First-principles data

formula	symmetry	case	functional	remark	highest phonon wavenumber at q = 0 (without LO–TO splitting) [cm^-1]
Ga2 Li2 Se1 Te3	C2, #5	-	DFT-PBEsol	without LO-TO splitting	345
As1 Ge1 V1	I4mm, #107	at the lattice parameters of NbGeAs	DFT-PBEsol	without LO-TO splitting	214
C6 Hf2 Nb1 Ta3	P-3m1, #164	-	DFT-PBEsol	without LO-TO splitting	702
Ga1 O3 Sc1	Pcca, #54	-	MACE-MPA-0+D3(BJ) (machine-learned potential)	without LO-TO splitting	758
Cu1 Ge1 Hf2	P4/mmm, #123	-	HSEsol	without LO-TO splitting	216
SrPdP	P-6m2	-	MACE-MPA-0 (machine-learned potential)	without LO-TO splitting	234
Ni5 Ti1	Cmmm, #65	-	SOGGA	without LO-TO splitting	289
Al3 Ca2 Pd1	R-3m, #166	-	MACE-MPA-0 (machine-learned potential)	without LO-TO splitting	283
Co3 Ge1	Pm-3m, #221	-	DFT-PBEsol	without LO-TO splitting	281
Hg3 S1 Se2	P3m1, #156	under 4 GPa	Stillinger-Weber (force field)	without LO-TO splitting	359
cubic perovskite CaSnO₃	-	-	rigid-ion Morse (force field)	without LO-TO splitting	780
F6 Li1 V1	C2/m, #12	ε = +2.4% along [001], all other strain components zero	DFT-PBEsol	without LO-TO splitting	672